* Hf impurity in the bcc-Mo Σ3(110) twist GB, solute on the Mo site 1.2 Å away from the interface plane, boundary area of 0.84 nm² per solute atom: r2SCAN meta-GGA (remark: this method missed its lab check) solute segregation energy, referenced to a substitutional site in bulk Mo (negative values favour segregation) 0.14 eV
* bare CoSi2(111), ending in a Si-Co-Si trilayer, ordered monolayer of the carboxylic acid C13H26O2 (R-COOH → RCOO* + ½ H2, R = dodecyl), packing density 3.28 molecules/nm², 2 per supercell: r2SCAN+rVV10 on rev-vdW-DF2 geometries (remark: not checked against measurements) energy change per molecule on reaction of the gas with the uncoated surface (negative if energy is released) -2.10 eV, work function of the bare surface 5.34 eV